Compound & Symmetry & System & Functional & Remark & Surface energy [J m⁻²] \\
\hline
Co$_{2}$Pt$_{3}$Ni$_{4}$ (001) & C2/m & 11.1 Å thick layer & PBEsol & - & 2.44 \\
TiPd$_{2}$ (001) & I4/mmm & 4.3 Å thick layer & r2SCAN+SOC & - & 1.84 \\
Mg$_{2}$MnGaN$_{4}$ (010) & Pmn2$_{1}$ & 11.4 Å thick layer & HSE06 & - & 1.31 \\
Sc3PdAl3Si2 & P-62m & (10-10) surface, 17.1 Å film & HSE06 & doubtful: it includes the strain energy of another functional's geometry & 1.40 \\
NaSrAs (110) & F$\bar{4}$3m & 12.6 Å thick layer & HSE06 & - & 0.55 \\
GaAlS$_{3}$ (010) & Pnma & 5.3 Å thick layer & vdW-DF2 & doubtful: it includes the strain energy of another functional's geometry & 0.33 \\
Ti$_{4}$PtZn (101) & P4/mmm & 8.9 Å thick layer & PBEsol & - & 2.22 \\
BaAl$_{2}$S$_{4}$ (100) & I422 & 11.5 Å thick layer & r2SCAN & - & 0.27 \\
Ir$_{2}$Sn$_{3}$ (010) & C2/c & 6.0 Å thick layer & HSE06 & doubtful: it includes the strain energy of another functional's geometry & 1.08 \\
TiTa$_{2}$Si$_{2}$ (100) & P4/mbm & 13.2 Å thick layer & PET-OMat-S (machine-learned potential) & - & 2.61 \\
W$_{2}$Mo (001) & Cmcm & 6.7 Å thick layer & EAM (force field) & - & 2.43 \\
Y$_{4}$N$_{2}$S$_{2}$Se (010) & C2/m & 3.8 Å thick layer & HSE06 & - & 0.84 \\